crystal  symmetry  case  theory  remark  result
gas-phase formation of SiH2(CH3)2 and CH4 from SiH(CH3)3 and H2 by protonolysis  -  -  ωB97M-V//ωB97X-D3(BJ)  -  Eckart tunneling coefficient of the highest-lying transition state at 100 °C 9.5; Eckart tunneling coefficient of the highest-lying transition state at 200 °C 3.1; Eckart tunneling coefficient of the highest-lying transition state at 300 °C 2; Eckart tunneling coefficient of the highest-lying transition state at 400 °C 1.6
solution-phase reaction H3PO4 + Ge(OH)(GeH3)2(OGeH3) → P(O)(OH)2(OGe(OH)(GeH3)2) + GeH3(OH) (solvent: water)  -  undissociated molecules at 1 mol/L in pure water, no explicit solvent  DLPNO-CCSD(T)/CBS//B3LYP-D4 plus ωB97M-V/SMD solvation  checked against only a few measurements  Gibbs free energy change for the reaction at 25 °C -16.8 kJ mol⁻¹
monoclinic hafnium dioxide  P21/c  Re substituting for Hf, charge +3  r2SCAN  -  Bader atomic charge at a single O site (distance to defect centre: 1.8 Å) -1.03 e; O QTAIM charge (single atom, 1.9 Å from the defect centre, lower-valued of 2 site types there) -1.12 e; q_Bader(O) for one atom 1.9 Å from the defect center (higher of 2 distinct values at this distance) -1.03 e; average partial charge from Bader analysis of 2 oxygen atoms 2.0 Å away from the defect center -1.15 e; average partial charge from Bader analysis of 2 oxygen atoms 2.2 Å away from the defect center -1.25 e; Bader atomic charge at a single Hf site (distance to defect centre: 3.4 Å) 2.66 e
amorphous Ga-Zn oxide (Ga:Zn = 2:1)  -  Ga atom (bonded to 4 O; 3.91 Å from the defect) at an O vacancy (charge 0; the missing O was bonded to 3 Ga; nearest metals Ga at 1.3 Å, Ga at 1.8 Å, Ga at 2.9 Å, Zn at 3.4 Å and Ga at 3.5 Å)  HSE06 on r²SCAN geometries  such values missed their lab check; a learned potential made the glass; includes a lasting rearrangement of the glass; the sign means little, as η is near 1  nuclear quadrupole coupling constant C_Q of ⁷¹Ga 10.4 MHz
the transition state of the gas-phase protolysis GaFI2 + HI → GaI3 + HF  -  singlet path  ωB97X-D3(BJ)  -  length of the Ga-F bond being cleaved 1.86 angstrom; Mayer bond order of the scissile gallium–fluorine bond 0.70; length of the H-I bond being cleaved 1.73 angstrom; Mayer bond order of the scissile hydrogen–iodine bond 0.74; Ga···I separation in the nascent bond 2.74 angstrom; Mayer bond order (MBO) of the Ga–I bond being formed 0.52
gas-phase ion-pair formation e⁻ + TiCl2(NMe2)2 → TiCl2(NMe2)⁻ + NMe2⁺ (rearranged) + e⁻  -  -  B2GP-PLYP-D3(BJ)//ωB97X-D3(BJ)  not checked against measurements  Eth (thermochemical, 0 K) 8.10 eV
quartz (silicon dioxide)  P3221  C substituting for O complexed with interstitial Li, net spin 1 μB at charge +2 and 2 μB at charge +1, in a metastable form at charge +1  r2SCAN  one charge is never the lowest (negative U); the pair isn't bound at some charges  offset ΔQ of the potential energy curve minima for charge states +2 and +1 8.70 amu^½ Å; maximum displacement of any atom between the q = +2 and q = +1 geometries 1.05 angstrom
zb-AlN:Ca,Sn with Ca on 16.7% and Sn on 16.7% of cation sites  -  stress-free, one quasi-random Al32Ca8Sn8N48 cell  LDA  not checked against measurements  relative energy (wurtzite phase = 0) 34.7 meV per formula unit
amorphous In-Ga-Zn oxide (In:Ga:Zn = 1:4:1)  -  O atom (bonded to 1 In, 2 Ga and 1 Zn; 2.57 Å from the defect) at an O vacancy (charge +2; the missing O was bonded to 1 In, 2 Ga and 1 Zn; nearest metals Ga at 1.9 Å, Zn at 2.2 Å, In at 2.3 Å, Ga at 2.4 Å and Ga at 3.5 Å)  LAK on r²SCAN geometries  such values missed their lab check; a learned potential made the glass; includes a lasting rearrangement of the glass  electric quadrupole coupling constant C_Q of the O-17 nucleus -2.79 MHz
sapphire (aluminium oxide)  -  Pb substituting for Al, charge 0, spin 1/2, about C3 symmetry, nucleus: O with 4 Al at 1.81 to 2.01 Å, 4.21 Å from the atom with the most spin, mean of 3 alike  r²SCAN on HSE06 geometries  the sign means little, as η is near 1  ¹⁷O nuclear quadrupole coupling e²Qq/h -2.14 MHz
reaction Mo(CH2CHCH2)Cp(CO)2* + O* → Mo(CH2CHCH2)(CO)2* + cyclo[CH(O)CHCHCHCH]* on Mo(111)  -  -  optB88-vdW//rev-vdW-DF2  this method puts whole depositions too far uphill  surface reaction energy ΔE, each adsorbate in its own cell 0.45 eV
a-Ga-Zn-O (cation ratio Ga:Zn = 1:5)  -  Zn atom (bonded to 3 O; 3.54 Å from the defect) at interstitial H (charge -1; as a hydroxyl; nearest metals Zn at 2.5 Å, Zn at 2.5 Å, Zn at 2.6 Å, Zn at 2.6 Å and Zn at 2.9 Å)  r2SCAN  not checked against measurements; a learned potential made the glass; it may ionize in a larger cell; metals trap two of the electrons, and in HSE06 such forms are almost never as stable as charge +1; includes a lasting rearrangement of the glass; without the cell's charged background, about 0.2 eV higher per unit of positive charge; with the core hole its sign may differ  ΔEB(Zn 1s, initial state) with respect to the pristine-film Zn average 0.31 eV; Zn 1s BE shift (initial state only, same atom, defective minus pristine) -0.35 eV
reaction RhCp(CO)* → Rh(CO)* + (Cp)* on Rh(100)  -  -  rev-vdW-DF2  this method puts whole depositions too far uphill; a ligand is bound by another atom than usual; an adsorbate's ring lies on the surface, and has nearly left its metal  surface reaction energy ΔE, each adsorbate in its own cell -0.29 eV
isolated B adatom on Zn(0001)  -  -  transition-state theory on PBEsol  the same calculation in r2SCAN+rVV10 missed its lab check on barriers; the adatom is metastable, as it's lower once it enters or rearranges the surface; the adatom is partly embedded, or the surface buckles under it; the prefactor is assumed, and may be tenfold off  per-path rate constant for hopping in the lowest-barrier direction at 25 °C 1.5e+07 s⁻¹; per-path rate constant for hopping in the lowest-barrier direction at 100 °C 2.6e+08 s⁻¹; per-path rate constant for hopping in the lowest-barrier direction at 250 °C 6.9e+09 s⁻¹; per-path rate constant for hopping in the lowest-barrier direction at 400 °C 4.6e+10 s⁻¹
amorphous In-Ga-Zn oxide (In:Ga:Zn = 1:1:4)  -  O atom (bonded to 1 In and 2 Zn; 2.94 Å from the defect) at an O vacancy holding one H (charge -1; as H on metal; the missing O was bonded to 1 Ga and 2 Zn; nearest metals Ga at 1.6 Å, Zn at 1.7 Å, Zn at 2.3 Å, Zn at 3.1 Å and Zn at 3.2 Å)  LAK on r²SCAN geometries  such values missed their lab check; a learned potential made the glass; metals trap two of the electrons, and in HSE06 such forms are almost never as stable as charge +1  electric quadrupole coupling constant C_Q of the O-17 nucleus 4.21 MHz
wurtzite gallium(III) nitride  P63mc  As substituting for N complexed with Li substituting for Ga, charge +1, spin 1/2, about C1 symmetry, nucleus: As with 1 N at 2.01 Å, 1 Li at 2.32 Å and 2 Ga at 2.41 to 2.46 Å, part of the defect and with the most spin  r²SCAN on HSE06 geometries  a lower, rearranged state exists; the isotropic part lacks core polarization; in a test radical the isotropic part was over 25% off the all-electron value  Fermi contact hyperfine constant of ⁷⁵As 241 MHz; axial component T of the As-75 hyperfine tensor (A∥ = a_iso + 2T) 151 MHz
MgAl2O4 spinel  Fd-3m  Pd on Al's site, in the growth that favours it most, with chemical potentials relative to the elements of -0.08 eV for Pd and -6.77 eV for Al  r²SCAN with HSE06 band edges  not checked against measurements  defect formation energy at the valence band maximum (q = +1) -2.06 eV; defect formation energy at the valence band maximum (q = 0) 1.13 eV; defect formation energy at the valence band maximum (q = -1) 5.10 eV; defect formation energy at the valence band maximum (q = -2) 10.90 eV; formation energy with the Fermi level at midgap 1.13 eV
gaseous Co(EtCp)Cl  -  -  ωB97M-V//ωB97X-D3(BJ)  -  spin multiplicity M of the ground electronic state 4
O vacancy plus Cl close to the interface between amorphous Al2O3 and a MoS2 monolayer  -  1.5 Å into the amorphous Al2O3 from interface 1  r²SCAN+rVV10  one site in one model; includes a wider rearrangement of the stack; a lower structure may be missing; not checked against measurements  passivation ΔE referenced to molecular Cl2, midgap Fermi level of single-layer MoS2, negative if exothermic -1.96 eV; passivation reaction energy (negative if exothermic) from HCl, releasing 1/2 H2 (Fermi level at mid-gap of monolayer MoS2) -1.00 eV
WOF4_ad on the Si termination of tetragonal WSi2(112) already bearing O adatoms at an areal density of 12.1 nm⁻²  -  1.24 nm² cell  rev-vdW-DF2  the surface itself rearranges; an adsorbed state may be short-lived; it may split as it lands; may include a further rebuilding of the surface  q_ads (Bader) -0.59 e; change in work function due to adsorption 0.14 eV; maximum harmonic vibrational wavenumber of the adsorbate 1033 cm-1
a-Ga-Zn-O (cation ratio Ga:Zn = 5:1)  -  O atom (bonded to 3 Ga at 1.87 to 2.02 Å), defect-free, quenched sample 8  LAK on r²SCAN geometries  such values missed their lab check; a learned potential made the glass  electric quadrupole coupling constant C_Q of the O-17 nucleus 6.09 MHz
aqueous conversion of [Ti(H3SiO4)2(OH)3(H2O)]⁻ (octahedral, singlet, ligand bound by 2 O, protonated at O ×6) to [Ti(H3SiO4)2(OH)3]⁻ (trigonal bipyramidal, singlet, ligand bound by 2 O, protonated at O ×6)  -  balanced by liquid water; ligand, in any protonation state: silicate  PBE0-D3(BJ)/SMD//B3LYP-D4 with no outer waters  not checked against measurements  ΔG°(25 °C) -12.1 kJ mol⁻¹
a-In-Zn-O (cation ratio In:Zn = 1:1)  -  In atom (bonded to 5 O; 3.33 Å from the defect) at an O vacancy holding two H (charge 0; as two H on metals; the missing O was bonded to 3 In; nearest metals In at 1.9 Å, In at 2.3 Å, In at 2.4 Å, Zn at 3.2 Å and Zn at 3.3 Å)  r2SCAN  such values missed their lab check, which had only other elements; a learned potential made the glass; includes a lasting rearrangement of the glass  ¹¹⁵In quadrupolar coupling constant C_Q 157 MHz; EFG asymmetry parameter η 0.76
4H-carborundum  P63mc  N substituting for C complexed with Ti substituting for Si, 4H polytype, charge +1, on the C site with 4 Si at 1.88 to 1.90 Å and the Si site with 4 C at 1.88 to 1.89 Å, atom: Ti with 3 C at 1.98 to 2.01 Å and 1 N at 2.03 Å, part of the defect  HSE06 ΔSCF on r²SCAN geometries  such values missed their lab check, which had only other elements  Ti 2p core-level binding energy shift relative to substitutional Ti on the Si site in charge state 0 0.95 eV